Computed values

We ran transition-state theory on optB88-vdW//r²SCAN+rVV10 (no better than guessing on published processes) on the initial uptake of (1-ethyl-1,4-cyclohexadiene)(ethylbenzene)ruthenium after the inhibitor pyridine (100 Pa; a layer with a one-molecule gap in each cell wherever it stays) on bare TiN(100) versus amorphous SiO2 with 4.1 OH per nm² (partial pressure of the precursor: 10 Pa) (remark: r2SCAN+rVV10 missed its lab check on sticking probabilities; first steps on ideal surfaces, not a film's selectivity; one patch of a glass that a learned potential made; the reference surface relaxed to a lower form; the slab has a lower form; this approach missed its lab check on selectivity; uptake on SiO2 is rough; uptake on TiN(100) may be too low) and found that its orders of magnitude in uptake-rate ratio, TiN(100) over SiO2, at 150 °C is -47.4.